DFT results

Within r²SCAN+rVV10, actinium chromium oxide (AcCrO3) (space group #221) is found to have a magnetization M of 0.00 μ_B/atom.